Calculated properties

1. TaCuAl2 (space group #123), neutral point defect Cu_Al, 32-site supercell: HSE06 average DOS within approximately ±0.4 eV of the Fermi level 0.236 states/eV per atom
2. Mo6SnSe8 (space group #148), neutral point defect Mo_i, 30-site supercell: PBEsol (remark: doubtful: the average over energy may be far from the value at the Fermi level itself, and can even change the other way) average DOS within approximately ±0.4 eV of the Fermi level 0.338 states/eV per atom
3. Ba2Rh (space group P-3m1), neutral Rh interstitial, 36-atom cell: r2SCAN (remark: doubtful: the cells may differ in a second way, such as a distortion that only some of them made, so their differences needn't come from the stated change) average DOS within approximately ±0.4 eV of the Fermi level 0.615 states/eV per atom
4. Zr4ZnGaC2 (space group #187), point defect Ta_Zr (site 1 of 2), 1 out of 16: r2SCAN average DOS within approximately ±0.4 eV of the Fermi level 0.498 states/eV per atom
5. Sr2Au3AgAl4 (space group #21), point defect Zn_Al (site 3 of 3), 1 out of 12: optB88-vdW average DOS within approximately ±0.4 eV of the Fermi level 0.483 states/eV per atom
6. TaW3S5Se3 (space group #156): r2SCAN average DOS within approximately ±0.4 eV of the Fermi level 0.181 states/eV per atom
7. Ba4PdAu (space group C2/c): HISS average DOS within approximately ±0.4 eV of the Fermi level 0.695 states/eV per atom
8. TiV5Sn2O2 (space group #38): optPBE-vdW average DOS within approximately ±0.4 eV of the Fermi level 0.782 states/eV per atom
9. VFe4Au (space group #216): r2SCAN (remark: doubtful) average DOS within approximately ±0.4 eV of the Fermi level 0.576 states/eV per atom, near-E_F spin polarization -49.05 %, largest atomic spin magnetic moment 2.683 Bohr magnetons
10. Ta3C2N (space group #40): PBEsol average DOS within approximately ±0.4 eV of the Fermi level 0.451 states/eV per atom, enthalpy of mixing ΔH_mix from the P-62m end members TaN and TaC -34.94 meV atom⁻¹
11. MgZr3 (space group #59): HISS average DOS within approximately ±0.4 eV of the Fermi level 0.735 states/eV per atom
12. Mo9NiSi6 (space group #5), neutral point defect Va_Si (next to 8 Mo and 2 Si), 32-site supercell: optPBE-vdW average DOS within approximately ±0.4 eV of the Fermi level 0.630 states/eV per atom